Computed values

Ir1 Yb1, thin film exposing the (110) face, thickness: approx. 12 Å
functional: DFT-PBEsol
lattice constant a: 3.325 Å
lattice constant b: 4.703 Å

Cd3 S4 Sn1 (No. 123)
functional: DFT-r2SCAN
lattice constant a: 3.931 Å
lattice constant c: 11.02 Å

Hf4 O1 (No. 221), Zr atom occupying a Hf lattice site (14-fold site), 1 of 32 replaced
functional: DFT-r2SCAN
lattice constant a: 4.494 Å
mean distance from the doped site to its 2 nearest neighbours: 2.265 Å
change in volume per atom: 0.127 %

Cd3 Mg3 Se2 Te4 (No. 156), In atom occupying a Cd lattice site (site 1 of 3), 1 of 9 replaced
functional: DFT-r2SCAN
lattice constant a: 4.492 Å
lattice constant c: 22.17 Å
mean distance from the doped site to its 4 nearest neighbours: 2.888 Å
change in volume per atom: 0.967 %

Ca1 Co2 Ge1 Si1 (No. 107), In atom occupying a Ge lattice site, x_In = 11.1%
functional: DFT-r2SCAN
lattice constant a: 3.913 Å
lattice constant c: 10.15 Å
mean distance from the doped site to its 4 nearest neighbours: 2.491 Å
change in volume per atom: 1.441 %

Cu1 K2 S4 V1 (No. 70), Cl atom occupying a S lattice site, 1 of 16 replaced
functional: DFT-HSE06
lattice constant a: 5.510 Å
lattice constant b: 13.12 Å
lattice constant c: 22.90 Å
mean distance from the doped site to its 2 nearest neighbours: 2.676 Å
change in volume per atom: 1.673 %

Co1 Ni7 (No. 187), Al atom occupying a Ni lattice site (site 1 of 3), 1 of 21 replaced
functional: DFT-PBEsol
lattice constant a: 4.914 Å
lattice constant c: 4.016 Å
mean distance from the doped site to its 12 nearest neighbours: 2.471 Å
change in volume per atom: 0.744 %

LaAuZn2In (I-4m2), Mg substituting for In, 1 in 5
functional: DFT-r2SCAN
lattice constant a: 4.394 Å
lattice constant c: 11.08 Å
mean distance from the doped site to its 4 nearest neighbours: 2.691 Å
change in volume per atom: -0.164 %

Au1 Ni1 Ti2 (No. 99)
functional: DFT-r2SCAN
lattice constant a: 3.166 Å
lattice constant c: 6.025 Å
density: 9.664 g/cm³
mean distance to the nearest neighbour: 2.619 Å
shortest distance between two atoms: 2.525 Å

NbW3S4Te4 (Pm), Sc substituting for W (next to 1 S), 1 in 6
functional: r2SCAN+rVV10
lattice constant a: 5.956 Å
lattice constant b: 3.370 Å
lattice constant c: 13.65 Å
mean distance from the doped site to its nearest neighbour: 2.423 Å
change in volume per atom: 1.632 %

Al4 Cu1 Ni2 (No. 160)
functional: DFT-r2SCAN
lattice constant a: 2.747 Å
lattice constant c: 42.52 Å
density: 5.177 g/cm³
mean distance to the nearest neighbour: 2.464 Å
shortest distance between two atoms: 2.418 Å

Ca1 N1 Ni1 P1 (No. 129)
functional: DFT-r2SCAN
lattice constant a: 3.639 Å
lattice constant c: 8.119 Å
density: 4.440 g/cm³
mean distance to the nearest neighbour: 1.967 Å
shortest distance between two atoms: 1.639 Å

Al4 In1 Sr2 Zn3 (No. 21)
functional: DFT-r2SCAN
lattice constant a: 6.161 Å
lattice constant b: 6.171 Å
lattice constant c: 11.34 Å

Al4 Co2 Cu1 Ru1 (No. 123)
functional: DFT-r2SCAN
lattice constant a: 4.110 Å
lattice constant c: 5.777 Å

YScIn2N4 (C2/m), Ge substituting for In (site 2 of 2), 25% Ge
functional: DFT-r2SCAN
lattice constant a: 21.45 Å
lattice constant b: 3.356 Å
lattice constant c: 5.641 Å
mean distance from the doped site to its 6 nearest neighbours: 2.251 Å
change in volume per atom: -1.379 %

F6 Os1 Rb2 (No. 164)
functional: DFT-r2SCAN
lattice constant a: 5.969 Å
lattice constant c: 4.757 Å